Calculated properties

Q: What does HSE give for In₂CuNaS₄ (space group I-4, tetragonal)?
A: The computed bandgap energy is 1.76 eV.

Q: What does HSE give for Co₄B₂S₆O₂₅ (space group P-1, triclinic)?
A: The computed bandgap energy is 4.81 eV.

Q: What does r2SCAN+rVV10 give for C₁₀H₁₆I₂N₂O₂ (space group P2₁/c, monoclinic)?
A: The computed bandgap energy is 2.56 eV.

Task: estimate the HSE result for K5H3S5O14 (space group C2/m).
Answer: computed bandgap energy 5.21 eV